Calculated properties

compound & case & method & remark & result \\
\hline
bare TiN(100) surface & reaction AlMe3 → C3H8Al* + H* (by C-H scission, with the H going to the surface's N; AlMe3 = trimethylaluminium), A = 1.16 nm² per cell & r2SCAN+rVV10 & - & dTS(H–N) of the bond formed in the reaction 1.17 Å; dTS(C–H) of the bond cleaved in the reaction 1.71 Å; minimum possible magnitude of the transition state's imaginary frequency 562 cm^-1 \\
amorphous Si3N4 with 4.3×10¹⁴ cm⁻² NH2 and 4.3×10¹⁴ cm⁻² NH & reaction C6H4N3* + H2 → benzotriazole + H* at a full inhibitor layer of benzotriazole (bound by benzotriazole + NH2* → C6H4N3* + NH3; 3.4 per nm²), A = 1.16 nm² per cell & r2SCAN+rVV10 & one patch of a glass that a learned potential made; the slab has a lower form & dTS(H–N) of the bond formed in the reaction 1.23 Å; dTS(H–Si) of the bond formed in the reaction 1.74 Å; H-H distance at the transition state, for a bond that the reaction breaks 1.01 Å; dTS(N–Si) of the bond cleaved in the reaction 2.00 Å; minimum possible magnitude of the transition state's imaginary frequency 910 cm^-1; ΔE_ZPE of the transition state with respect to the isolated reactants 0.15 eV \\